First-principles data

Calculations on ScB$_{13}$C (Ima2) with r2SCAN yield a magnetic moment of 0.0 μB per atom. With full matrix elements in PBEsol, on HSE06's bands, we obtain for kotoite-type Cd$_{3}$(BO$_{3}$)$_{2}$ (carriers: electrons) an electron mobility from full matrix elements of 75 cm²/(V s). With r2SCAN+rVV10, we obtain for CaMg8Hg22RuSe32 (P-42m) a formation energy of -0.5 eV per atom. With r2SCAN+rVV10, we obtain for the MgBeF$_{4}$ (10$\bar{1}$0) surface (P3$_{1}$21) a surface energy of 0.6 J/m². With PBEsol, we obtain for Nb11MnSi24 (C222) a formation energy of -0.6 eV per atom. With r2SCAN+rVV10, we obtain for ordered InSe$_{0.5}$S$_{0.5}$ (P6$_{3}$mc) a bulk modulus of 30 GPa. With r2SCAN+rVV10, we obtain for ZrGeTe (P4/nmm) a formation energy of -0.9 eV per atom. Calculations on Cu2ReCl6 (P21/c) with r2SCAN+rVV10 yield a bulk modulus of 25 GPa. With r2SCAN+rVV10, we obtain for Bi$_{7}$Se$_{11}$ (R$\bar{3}$m) a formation energy of -0.4 eV per atom. With HSE06+D3, we obtain for Rb$_{2}$LiAlAs$_{2}$ (Pmma) a volume of 28 Å³ per atom. With r2SCANh, we obtain for LiZr$_{2}$N$_{3}$ (P$\bar{3}$m1) a formation energy of -1.7 eV per atom. Calculations on ordered Cs$_{1.5}$K$_{0.5}$AuBr (P4/mmm) with r2SCAN+rVV10 yield a magnetic moment of 0.0 μB per atom. With HSE06, we obtain for trirutile LiTaWO$_{6}$ a calculated band gap of 4.4 eV. Calculations on HgZn2Si3As6 (Pna21) with r2SCAN yield a formation energy of -0.2 eV per atom. Calculations on L10 MnPd with r2SCAN yield a mean energy of a set of vacancies of 1.37 eV. With r2SCAN, we obtain for chalcopyrite BeSnAs2 (I-42d) a magnetic moment of 0.0 μB per atom.